First-principles data

We ran DD-PBE0 on HSE06 geometries on a defect pair of Hf-site Nb and Hf-site Mg in monoclinic HfO₂ (space group P2₁/c) (charge -2, spin 1/2, about C1 symmetry, nucleus: O with 1 Nb at 2.04 Å and 2 Hf at 2.04 to 2.14 Å, 2.04 Å from the atom with the most spin) and found that its isotropic ¹⁷O HFCC is 2.53 MHz, its ¹⁷O anisotropic HFCC A_aniso (A∥ = A_iso + 2A_aniso) is -3.57 MHz, its ¹⁷O NQCC is -1.46 MHz and its ∫(ρ↑ − ρ↓) dV over the atom's Voronoi cell is 0.030 electrons.
When a defect pair of O-site F and O-site F in theta-Al₂O₃ (space group C2/m) (charge -1, spin 1/2, on the O site with 3 Al at a mean 1.83 Å and the O site with 3 Al at a mean 1.79 Å, about C1 symmetry, nucleus: O with 3 Al at 1.79 to 1.84 Å, 3.36 Å from the atom with the most spin) is calculated with HSE06, the isotropic ¹⁷O HFCC is -48.7 MHz, the ¹⁷O anisotropic HFCC A_aniso (A∥ = A_iso + 2A_aniso) is -4.09 MHz, the ¹⁷O NQCC is 2.73 MHz, the EFG asymmetry parameter η is 0.20, the ∫(ρ↑ − ρ↓) dV over the atom's Voronoi cell is 0.035 electrons and the s-orbital spin population in the atom's PAW sphere is 0.005 electrons.
When Al on Zr's site next to a vacancy of O in monoclinic ZrO2 (space group P21/c) (charge +2, spin 1/2, on the O site with 3 Zr at a mean 2.09 Å, about C1 symmetry, nucleus: O with 1 Al at 1.86 Å and 1 Zr at 2.15 Å, with the most spin) is calculated with HSE06, the isotropic ¹⁷O HFCC is -52.3 MHz, the ¹⁷O anisotropic HFCC A_aniso (A∥ = A_iso + 2A_aniso) is -125 MHz, the ¹⁷O NQCC is -12.7 MHz, the EFG asymmetry parameter η is 0.22, the ∫(ρ↑ − ρ↓) dV over the atom's Voronoi cell is 0.818 electrons and the s-orbital spin population in the atom's PAW sphere is 0.013 electrons.
We ran r²SCAN on HSE06 geometries on Ga-site Ir in beta-Ga₂O₃ (charge +1, spin 1/2, on the Ga site with 6 O at a mean 2.00 Å, about Cs symmetry, nucleus: O with 2 Ga at 1.88 Å and 1 Ir at 1.95 Å, 1.95 Å from the atom with the most spin) (remark: in a test radical the isotropic part was over 25% off the all-electron value) and found that its isotropic ¹⁷O HFCC is -22.6 MHz and its ¹⁷O anisotropic HFCC A_aniso (A∥ = A_iso + 2A_aniso) is -23.1 MHz.
We ran PBEsol on HSE06 geometries on a defect pair of Zr-site La and O-site F in ordered Hf₀.₅Zr₀.₅O₂ (space group Pc) (polar orthorhombic phase, Hf and Zr in alternate (001) planes, charge -1, spin 1/2, on the O site with 1 Hf and 2 Zr at a mean 2.11 Å, about C1 symmetry, nucleus: O with 2 Zr at 2.01 to 2.21 Å and 1 Hf at 2.08 Å, 2.21 Å from the atom with the most spin) (remark: this charge is never the stable one) and found that its isotropic ¹⁷O HFCC is -3.35 MHz, its ¹⁷O anisotropic HFCC A_aniso (A∥ = A_iso + 2A_aniso) is -2.76 MHz, its ¹⁷O NQCC is 1.55 MHz and its ∫(ρ↑ − ρ↓) dV over the atom's Voronoi cell is 0.048 electrons.
We ran r²SCAN on HSE06 geometries on Cu on Hf's site in HfSiO4 (space group I41/amd) (charge +1, spin 2, about C1 symmetry, nucleus: O with 1 Si at 1.71 Å and 1 Hf at 2.39 Å, 2.45 Å from the atom with the most spin) (remark: a lower, rearranged state exists; in a test radical the isotropic part was over 25% off the all-electron value) and found that its isotropic ¹⁷O HFCC is -24.4 MHz and its ¹⁷O anisotropic HFCC A_aniso (A∥ = A_iso + 2A_aniso) is -27.7 MHz.